A pair made of a Si monovacancy and N replacing C in 4H-SiC (4H polytype, charge -3, Cs symmetry, atom: the defect's N, with 3 Si as neighbours) was studied in r2SCAN, where its largest wavenumber from the one-atom partial Hessian (rest of the lattice frozen) equals 774 1/cm, its single-atom vibrational frequency along the axis of intermediate stiffness with all other atoms frozen equals 766 1/cm and its lowest principal Einstein frequency of the atom with the rest of the lattice held fixed equals 452 1/cm.
A pair made of F replacing O and F replacing O in sinoite (Si2N2O) (charge 0, C1 symmetry, atom: the defect's F with the shorter distance to its nearest Si, with 1 Si as neighbours) was studied in PBEsol at r²SCAN's lattice, where its largest wavenumber from the one-atom partial Hessian (rest of the lattice frozen) equals 459 1/cm.
Within RPBE at r²SCAN's lattice, C replacing N in β-Si3N4 [No. 176] (charge 0, C3h symmetry, atom: the defect's C, with 3 Si as neighbours) is found to have a largest wavenumber from the one-atom partial Hessian (rest of the lattice frozen) of 908 1/cm.
C on O's site next to Ti on Hf's site in monoclinic HfO2 [P21/c] (charge +4, at a 3-fold site of O, C1 symmetry, atom: the defect's C, with 2 O and 2 Hf as neighbours) was studied in r2SCAN, where its largest wavenumber from the one-atom partial Hessian (rest of the lattice frozen) equals 1104 1/cm, its single-atom vibrational frequency along the axis of intermediate stiffness with all other atoms frozen equals 970 1/cm and its lowest principal Einstein frequency of the atom with the rest of the lattice held fixed equals 520 1/cm.
Within HSE06 at r²SCAN's lattice, N on O's site next to P on Si's site in alpha-quartz SiO2 [P3221] (charge +1, C1 symmetry, atom: the defect's N, with 1 P and 1 Si as neighbours) is found to have a largest wavenumber from the one-atom partial Hessian (rest of the lattice frozen) of 1002 1/cm.
Within r2SCAN, a pair made of a F interstitial defect and a substitutional C impurity in c-Si (charge -1, Cs but nearly C2v symmetry, atom: the defect's F, with 2 Si as neighbours) is found to have a largest wavenumber from the one-atom partial Hessian (rest of the lattice frozen) of 332 1/cm, a single-atom vibrational frequency along the axis of intermediate stiffness with all other atoms frozen of 254 1/cm and a lowest principal Einstein frequency of the atom with the rest of the lattice held fixed of 251 1/cm.
Within r2SCAN, a pair made of Ge replacing Al and C replacing O in sapphire (Al2O3) (charge -1, C1 symmetry, atom: the defect's C, with 1 Ge and 3 Al as neighbours) is found to have a largest wavenumber from the one-atom partial Hessian (rest of the lattice frozen) of 1028 1/cm, a single-atom vibrational frequency along the axis of intermediate stiffness with all other atoms frozen of 876 1/cm and a lowest principal Einstein frequency of the atom with the rest of the lattice held fixed of 608 1/cm.
A pair made of F replacing N and B replacing Ga in wurtzite GaN [No. 186] (charge +2, Cs symmetry, atom: the defect's F, with 3 Ga as neighbours) was studied in r2SCAN, where its largest wavenumber from the one-atom partial Hessian (rest of the lattice frozen) equals 295 1/cm, its single-atom vibrational frequency along the axis of intermediate stiffness with all other atoms frozen equals 281 1/cm and its lowest principal Einstein frequency of the atom with the rest of the lattice held fixed equals 235 1/cm.